DFT results

gas-phase oxidative addition CuCp + SiH2Cl2 → Cu(SiH2Cl)CpCl
functional: ωB97X-D3(BJ)
remark: a species has a lower, rearranged form; the bond is only partly broken in the product
q(Cu) (Hirshfeld, product): 0.43 e

CaO(s) [Fm-3m], etch reaction CaO(s) + 2 HCl(g) + 2 CO(g) → CaCl2(CO)2(g) + H2O(g)
functional: ωB97M-V//r2SCAN+rVV10
remark: only r2SCAN+rVV10 has a lab check's verdict
overall reaction energy per atom removed: 0.22 eV

water-induced Si–Ge bond scission in aqueous Si(GeH$_3$)(OH)$_2$-GeH$_3$ (a molecular model of SiGe), +3 explicit H2O, pure H2O, associative
functional: PBE0-D3(BJ)/SMD//B3LYP-D4
remark: this method missed its lab check; ωB97M-V's barriers for Ge and SiGe are far above those from measured etch rates
log10 of the Eyring rate constant per bond (s⁻¹) in pure water at 25 °C: 0.7

amorphous mixed oxide of indium, gallium and zinc in the atomic proportions 2:1:3, O atom (bonded to 2 Ga and 1 Zn; 3.30 Å from the defect) at an O vacancy holding one H (charge -1; as H on metal; the missing O was bonded to 2 In and 2 Zn; nearest metals In at 2.2 Å, In at 2.3 Å, Zn at 2.4 Å, Ga at 2.9 Å and Zn at 3.0 Å)
functional: HSE06 on r2SCAN geometries
remark: such values missed their lab check; a learned potential made the glass; it may ionize in a larger cell; metals trap two of the electrons, and in HSE06 such forms are almost never as stable as charge +1
C_Q (e²qQ/h) of ¹⁷O: 5.69 MHz

monoclinic hafnium oxide [#14], complex of Sn at the Hf position and F at the O position, charge 0, spin 1/2, on the O site with 3 Hf at a mean 2.08 Å, about C1 symmetry, nucleus: Sn with 5 O at 2.05 to 2.32 Å and 1 F at 2.34 Å, part of the defect and with the most spin
functional: r2SCAN on HSE06 geometries
remark: this charge is never the stable one; the isotropic part lacks core polarization
¹¹⁹Sn isotropic hyperfine parameter: -26713 MHz
anisotropic ¹¹⁹Sn hyperfine coupling constant b (A∥ = a + 2b): -92.1 MHz

hydrolysis of the Si–N bond in the silicon nitride cluster model Si(OH)$_3$-NHSi(NH$_2$)$_3$ by water in aqueous solution, +3 explicit H2O, pure H2O, associative
functional: PBE0-D3(BJ)/SMD//B3LYP-D4
remark: this method missed its lab check; ωB97M-V's Si-N barriers are far below those from measured etch rates
Gibbs energy of activation at 25 °C taken as the largest increase from the reactants or any preceding minimum: 74.8 kJ mol⁻¹
log10 of the Eyring rate constant per bond (s⁻¹) in pure water at 25 °C: -0.3

Nb (niobium) [#229], substitutional Rh (Nb site) at the 1/2⟨111⟩ dislocation of edge character, Burgers vector b = 1/2⟨111⟩, ξ = ⟨112⟩, glide on (110), linear defect density of 1 per 8.0 Å
functional: GGA-PBEsol
Rh nearest-neighbour distance in bulk: 2.80 Å
Lowdin charge of Rh, bulk: 0.20 e

In-Zn-O in the amorphous phase (In:Zn at. ratio 1:5), metal with a share of the trapped electrons at interstitial H (charge -1; with two electrons trapped on metals)
functional: LAK on r2SCAN geometries
remark: such values missed their lab check, which had only other elements; a learned potential made the glass; most sites may ionize in a larger cell; most sites include a lasting rearrangement of the glass; most sites are probably less stable than at charge +1
unsigned ¹¹⁵In QCC (C_Q), avg. of 14 In sites: 274 MHz
¹¹⁵In quadrupole coupling e²qQ/h (C_Q), smallest magnitude among 14 sites occupied by In: 122 MHz
¹¹⁵In C_Q magnitude (max. of 14 In sites): 416 MHz
1σ variation over 14 In sites in the unsigned ¹¹⁵In NMR quadrupolar coupling C_Q: 97 MHz
¹¹⁵In C_Q magnitude (mean of the 7 sites with 3 O neighbors): 333 MHz
¹¹⁵In C_Q magnitude (mean of the 6 sites with 4 O neighbors): 210 MHz

tetragonal germanium dioxide, complex of Al at the Ge position and Al at the Ge position, charge 0, spin 1, about Cs symmetry, nucleus: Ge with 6 O at 1.83 to 1.97 Å, 1.97 Å from the atom with the most spin
functional: r2SCAN on HSE06 geometries
remark: the isotropic part lacks core polarization
isotropic ⁷³Ge hyperfine constant: 4.59 MHz
anisotropic ⁷³Ge hyperfine coupling constant b (A∥ = a + 2b): 0.16 MHz

α-cristobalite SiO2(101) with 4.9 single silanols per nm², surface O atom (bonded to Si, and to B of the adsorbate; 0.3 Å below the adsorbate-free surface's top heavy atom) beside the adsorbed product of the step O-H* + B(OEt)3 → O-B(OEt)2* + EtOH, coverage 0.61 per nm²
functional: r2SCAN+rVV10
remark: the product may have lower forms
bonded O–Si distance: 1.60 Å
O(surface)-B(adsorbate) bond distance: 1.37 Å

zinc-blende GaAs [F-43m], As on Ga's site next to O on As's site, charge 0, spin 1/2, about C3v symmetry, nucleus: As with 4 Ga at 2.45 to 2.51 Å, 4.54 Å from the atom with the most spin, mean of 6 alike
functional: DD-PBE0 on HSE06 geometries
remark: this charge is never the stable one; the cell is far too small for this state; the isotropic part lacks core polarization
⁷⁵As isotropic hyperfine coupling constant a$_{iso}$: 70.1 MHz
⁷⁵As dipolar hyperfine coupling A$_{dip}$ (A∥ = A$_{iso}$ + 2A_dip): 2.66 MHz

adsorbed MoBr$_3$ on the Si-terminated (110) surface of Mo$_3$Si at a preadsorbed Si coverage of 17.7 atoms nm⁻², surface cell area 1.35 nm²
functional: RPBE//rev-vdW-DF2
remark: the same calculation in rev-vdW-DF2 missed its lab check on clean surfaces; the surface itself rearranges; an adsorbed state may be short-lived; the search may have missed a lower arrangement of the layer
E$_{ads}$ (negative if bound): -2.80 eV
change in adsorption energy relative to the clean surface (positive = weaker binding): -0.02 eV

clean W(110), C atom (in C5H13O2Si; bonded to 3 H and O; one of 2 alike) of reacted Si(nPr)(OMe)3 (split into C5H13O2Si (on W) and CH3O (on W)), surface coverage 0.67 nm⁻²
functional: r2SCAN on r2SCAN+rVV10 geometries
remark: other products may be lower
initial-state Bader charge of C (no core hole): 0.42 e
q$_{Bader}$(C) with the core hole (hole charge included): -0.64 e
change in adsorbate Bader electron population from the ground state to the core-hole state (overestimates electron transfer): 0.54

In-Ga-O in the amorphous phase (In:Ga at. ratio 1:2), Ga atom (bonded to 4 O; 3.46 Å from the defect) at an O vacancy holding two H (charge +2; as one H on metal and a hydroxyl; the missing O was bonded to 3 Ga; nearest metals Ga at 1.8 Å, Ga at 2.3 Å, Ga at 2.7 Å, Ga at 3.0 Å and Ga at 3.0 Å)
functional: r²SCAN
remark: not checked against measurements; a learned potential made the glass; without the cell's charged background, about 0.2 eV higher per unit of positive charge; with the core hole its sign may differ
Ga 1s XPS binding energy shift (initial-state approximation) referenced to the mean of all Ga sites in the defect-free film: -0.04 eV
Ga 1s binding energy shift in the initial-state approximation, relative to the same atom without the defect: -0.02 eV

molybdenite (molybdenum disulfide) [#194], complex of Ti at the Mo position and N at the S position, 2H polytype, at the measured lattice, charge -1, atom: N with 1 Ti at 1.97 Å and 2 Mo at 1.98 Å, part of the defect
functional: r²SCAN
ground-state partial charge on nitrogen from Bader analysis: -1.15 e

zinc blende gallium antimonide [#216], complex of a vacant Sb site and Si at the Sb position, charge +2, atom: Sb with 4 Ga at 2.60 to 2.69 Å, 4.4 Å from the defect
functional: r2SCAN ΔSCF
remark: such values missed their lab check, which had only other elements; one k-point can split like atoms by about 0.3 eV
ΔBE(Sb 3d) vs. defect-free bulk: 0.48 eV
initial-state component of the antimony 3d XPS chemical shift, referenced to the defect-free host: 0.48 eV
screening contribution to the Sb 3d binding-energy shift with respect to the pristine crystal: 0.00 eV

the first intermediate in the aqueous cleavage of the Si-N bond of Si(OH)3-NHSi(OH)3 (a cluster model of silicon nitride) by OH⁻ with N(CH3)4⁺, 3 further explicit waters, etchant at 1 mol/L, its parts already together, associative path; at this point: adduct
functional: ωB97M-V/SMD//B3LYP-D4
Si(central)–N(leaving) Wiberg index: 0.71
IAO-derived charge of the silicon center: 1.81 e
IAO atomic charge on the departing N atom: -1.21 e

rutile TiO2 [P42/mnm], Mo on Ti's site, net spin 1 μB at charge +1 and 2 μB at charge 0
functional: r²SCAN
remark: depends on the cell's size
generalized coordinate change ΔQ, charge states +1/0: 2.58 amu^½ Å
peak atomic displacement for the +1/0 charge-state pair: 0.12 Å

gaseous Ru(NH2)(CO)2, name: amidodicarbonylruthenium
functional: ωB97M-V//ωB97X-D3(BJ)
remark: not checked against measurements
EA_adiab: 1.85 eV

the aqueous cleavage of the Si-N bond of Si(OSiH3)(NH2)2-NHSiH3 (a cluster model of silicon oxynitride) by H2PO4⁻, 3 further explicit waters, etchant at 1 mol/L, associative path
functional: r2SCAN-D4/SMD//B3LYP-D4
remark: this method missed its lab check
Gibbs energy change ΔG for forming the prereaction complex from the separated reactants at 25 °C: 7.4 kJ mol⁻¹
Gibbs free energy of the first transition state (Si-O bond formation) relative to the separated reactants at 25 °C: 24.6 kJ mol⁻¹
Gibbs free energy of the first intermediate (adduct) relative to the separated reactants at 25 °C: -27.7 kJ mol⁻¹
ΔG‡(TS2, H transfer) measured from the separated reactants at 25 °C: -8.1 kJ mol⁻¹
Gibbs free energy of the second intermediate (adduct) relative to the separated reactants at 25 °C: -13.7 kJ mol⁻¹
ΔG(TS3, Si–N cleavage) vs. separated reactants at 25 °C: 3.4 kJ mol⁻¹

interstitial O in amorphous In-Ga-Zn oxide (In:Ga:Zn = 1:1:4)
functional: HSE06 (relaxed in HSE06)
remark: a learned potential made the glass; not checked against measurements; it may sooner change its charge at most sites; a lower hop is often missed
standard deviation over sites of the lowest single-hop barrier (charge 0, the O-O bond passes to another pair of O): 0.34 eV

entrance-channel complex of the gas-phase Ir(OH)$_3$F$_3$ + H$_2$O → Ir(OH)$_4$F$_2$ + HF protolysis, spin multiplicity 4
functional: r2SCAN-D4//ωB97X-D3(BJ)
remark: not checked against measurements; strong spin-orbit coupling is left out
enthalpy relative to the separated reactants at 298 K: -47.4 kJ mol⁻¹

cubic yttrium oxide [#206], complex of F at the O position and F at the O position, charge -1, spin 1/2, about C1 symmetry, nucleus: Y with 4 O at 2.19 to 2.34 Å and 1 F at 2.34 Å, with the most spin
functional: PBEsol on HSE06 geometries
remark: hardly checked against measurements for such a metal; the orbital term is left out, and may be large; the isotropic part lacks core polarization
isotropic part of the ⁸⁹Y hyperfine tensor: -52.1 MHz
Y-89 axial HFCC b (A∥ = a$_{iso}$ + 2b): -2.77 MHz

a shorted capacitor of polar (Pca21) Hf0.5Zr0.5O2 (001) between W(110) electrodes, 8 cation planes thick, ordered alloy, bcc W strained to fit the film, abrupt single-domain model, polarization counted from cubic fluorite, with V in place of all the outermost cations and 1/2 O added for each outermost cation at its top interface, polarized away from the top interface
functional: r2SCAN+rVV10
remark: not checked against measurements; sensitive to spin
electric displacement field at the center of the film: 54.5 μC/cm²

isolated neutral Ta–Hg diatomic system, for the lowest-energy unrestricted determinant found
functional: scalar-relativistic r2SCAN
net number of unpaired spins at a separation of 1.6 Å: 5
net number of unpaired spins at a separation of 1.8 Å: 5
net number of unpaired spins at a separation of 2 Å: 5
net number of unpaired spins at a separation of 2.2 Å: 5
net number of unpaired spins at a separation of 2.4 Å: 5
net number of unpaired spins at a separation of 2.6 Å: 5

a shorted capacitor of polar (Pca21) HfO2 (001) between RuAl(110) electrodes, 8 cation planes thick, CsCl-type RuAl strained to fit the film, abrupt single-domain model, polarization counted from cubic fluorite, polarized from bottom to top, with one O moved from the film's outermost layer into the electrode at the bottom interface, one per 79 Å², neutral cell, planes counted from the interface that the polarization points away from
functional: r2SCAN+rVV10
remark: not checked against measurements
out-of-plane polar displacement of cations relative to anions in cation layer 2: 0.30 Å
out-of-plane polar displacement of cations relative to anions in cation layer 3: 0.31 Å
out-of-plane polar displacement of cations relative to anions in cation layer 4: 0.31 Å
out-of-plane polar displacement of cations relative to anions in cation layer 5: 0.32 Å
out-of-plane polar displacement of cations relative to anions in cation layer 6: 0.32 Å
out-of-plane polar displacement of cations relative to anions in cation layer 7: 0.33 Å

clean Al(111), ordered monolayer of the amine C10H6F17N (R-NH2 → RNH2*, R = 1H,1H,2H,2H-perfluorodecyl), molecular coverage 3.63 nm⁻², 1 per periodic cell
functional: r2SCAN+rVV10 on rev-vdW-DF2 geometries
remark: this kind of calculation missed its lab check; such changes were mostly too negative; a thicker slab binds a little more weakly
ΔΦ: -1.48 eV

bare Pt(110), recoil ejection of Pt from the surface, kick along the outward normal to the Pt atom, which has 7 Pt-Pt bonds to the surface and is outermost, 0.87 nm² cell at 0 K
functional: r2SCAN+rVV10 on r2SCAN geometries
remark: the same calculation in r2SCAN missed its lab check on differences between elements' cohesive energies; r2SCAN probably overstates the slab's magnetism
neutral Pt removal energy at frozen geometry: 6.49 eV

amorphous mixed oxide of indium, gallium and zinc in the atomic proportions 2:3:1, O atom (of a hydroxyl; neighbours Ga at 1.89 Å (which has 5 O), In at 2.10 Å (6 O), Zn at 2.27 Å (5 O); H at 0.990 Å; 0.99 Å from the defect) at interstitial H (charge +1; as a hydroxyl; nearest metals Ga at 2.4 Å, Ga at 2.5 Å, Ga at 2.6 Å, In at 2.8 Å and Zn at 2.8 Å)
functional: r2SCAN ΔSCF
remark: a learned potential made the glass; without the cell's charged background, about 0.2 eV higher per unit of positive charge
O 1s core-level shift (CLS) from the mean O binding energy in the pristine film: 1.21 eV

atomic oxygen adsorbed on ZrAl$_3$(110) (D0_23 structure, Al termination), surface cell area 1.47 nm²
functional: optB88-vdW//rev-vdW-DF2
remark: not checked against measurements; the surface itself rearranges; lies above a mixture of thinner and denser layers in rev-vdW-DF2
average formation energy per adsorbate with respect to O$_2$ gas, 8.2 adsorbates/nm²: -4.52 eV
average formation energy per adsorbate with respect to O$_2$ gas, 12.2 adsorbates/nm²: -4.56 eV
average formation energy per adsorbate with respect to O$_2$ gas, 16.3 adsorbates/nm²: -4.63 eV

amorphous InGaZnO4 (cooled at 3 K/ps), Zn atom (bonded to 4 O at 1.92 to 2.05 Å), defect-free, quenched sample 6
functional: r2SCAN with semicore states
remark: such values missed their lab check; a learned potential made the glass
⁶⁷Zn quadrupole coupling C_Q (eQV_zz/h): 38.2 MHz

amorphous In-Zn oxide (In:Zn = 5:1), H on metal at an O vacancy holding one H (charge -1; with two electrons trapped on metals)
functional: HSE06 on r2SCAN geometries
remark: such values missed their lab check, which had only other elements; a learned potential made the glass; most sites may ionize in a larger cell; some sites aren't minima in HSE06; most sites are probably less stable than at charge +1
absolute ²H quadrupole coupling constant C_Q, averaged over 13 sites: 0.053 MHz
minimum magnitude of the ²H quadrupolar coupling constant C_Q over 13 sites: 0.022 MHz
²H nuclear quadrupole coupling constant C_Q (absolute value, maximum over 13 sites): 0.078 MHz
1σ spread in the magnitude of C_Q(²H) across 13 sites: 0.019 MHz